Computed values

nitrogen incorporated in place of oxygen in an amorphous InGaZnO₄ network quenched at 270 kelvin per picosecond, at an O site with original Ga–O bonds of 1.90 and 2.04 Å and In–O bonds of 2.12 and 2.30 Å by DD-PBE0 (remark: a learned potential made the glass; not checked against measurements, and a related check on crystals missed; one site in one model) => reaction energy of filling the O vacancy (negative if favourable) (from ½N2, charge 0 when empty and -1 when filled, Fermi level at the conduction band minimum) -0.32 eV, reaction energy of filling the O vacancy (negative if favourable) (from ½N2, charge +2 when empty and -1 when filled, Fermi level at the conduction band minimum) 0.11 eV
amorphous SiO2 with 4.1 OH per nm², reaction O-H* + Ru(EtCp)2 → O-Ru(EtCp)* + EtCpH (Ru(EtCp)2 = bis(ethylcyclopentadienyl)ruthenium) at a full inhibitor layer of hexamethyldisilazane (bound by SiMe3(NHSiMe3) + H* → SiC3H9* + SiC3H11N; 2.8 per nm²), less one molecule per cell,, 1.45 nm² cell, gas at 10 Pa by transition-state theory on optB88-vdW//r2SCAN+rVV10 (remark: not checked against measurements; one patch of a glass that a learned potential made; the slab has a lower form; with estimated vibrations) => log10 of the net rate per site in s⁻¹, ignoring competing reactions (150 °C) -18.7, log10 of the net rate per site in s⁻¹, ignoring competing reactions (250 °C) -15.6, log10 of the net rate per site in s⁻¹, ignoring competing reactions (350 °C) -13.6
clean (0001) surface of ruthenium, reaction MoCp2H2 → MoH(C5H5)2* + H* (MoCp2H2 = bis(cyclopentadienyl)dihydridomolybdenum), lateral cell area 1.01 nm², under 10 Pa of gas by transition-state theory on r2SCAN+rVV10 (remark: this method missed its lab check on sticking probabilities; a higher saddle may lie on the way; a lower path may exist; a structure isn't fully relaxed; crowded by its periodic images; the adsorbed molecule has a nearly broken bond; with estimated vibrations) => log10 of the prefactor of the reaction from the adsorbed state in s⁻¹ (250 °C) 13.1, log10 of the rate constant of the reaction from the adsorbed state in s⁻¹ (250 °C) -3.2
beryllium oxide (No. 186), I2 stacking fault on (0001) by LDA on r2SCAN geometries (remark: the same calculation in r2SCAN missed its lab check) => fault energy 65.9 mJ/m²
organosilicate glass (SiCOH) with CH3/Si = 2/3 (Si₂₇C₁₈O₄₅H₅₄ model), reaction Si-CH3 + HCl → Si-Cl + CH4 of one molecule with one Si-CH3 bond, single typical site: bond length 1.84 Å, Si under attack with 3 O and 1 C neighbors, departing C with 3 H and 1 Si neighbors and angles to the bond of 111°, 111° and 111° by rev-vdW-DF2 on r2SCAN+rVV10 geometries (remark: barely checked against measurements; the glass is a bond-switching model; probably about 0.2 eV too low, to judge by coupled cluster on molecules) => transition-state energy (relative to the free gas and the empty glass) 1.74 eV, activation barrier (from the molecule's lowest state beside the bond) 1.91 eV
vanadium aluminum carbide (No. 194), point defect Si(Al) by optB86b-vdW on r2SCAN geometries (remark: not checked against measurements) => solution energy (against bulk Si and bulk Al) -0.07 eV
(O₂)_i in amorphous In–Ga–Zn–O (In:Ga:Zn = 4:2:3), charge -2, as a peroxide ion, with O bonded to Zn at 2.03 Å, In at 2.24 Å, In at 2.50 Å, and O bonded to In at 2.19 Å, In at 2.47 Å by r²SCAN (remark: a learned potential made the glass; in a larger cell the conduction band may take its electrons) => O-O bond length 1.466 Å, highest harmonic wavenumber of the defect's atoms, with the host held 907 cm-1, mean Bader charge of that O -0.72 e
gas-phase reaction SnH3(NH2) → SnH2(NH2) + H by a collision-limit estimate on ωB97M-V//PBE0-D3(BJ) (remark: not checked against measurements) => log10 of an upper bound on the high-pressure rate constant in s⁻¹ (200 °C) -17.0, log10 of an upper bound on the high-pressure rate constant in s⁻¹ (300 °C) -11.2, log10 of an upper bound on the high-pressure rate constant in s⁻¹ (400 °C) -7.0